Calculated properties

Calculations on NaLiGe2Ta2O10 [C2] with PBEsol (remark: doubtful: the cell and its end members may not have kept one structure) yield a NaGeTaO5–LiGeTaO5 mixing energy (C2/c endmembers as reference) of 16.45 meV per atom.